The (001) surface of HoPtAl [Pnma] (ending in Ho over Pt) was studied in r2SCAN, where its E_surf equals 1.62 J/m².

Within r2SCAN, Ba8In8O19 [Cm] is found to have a ΔEf of -2.28 eV per atom.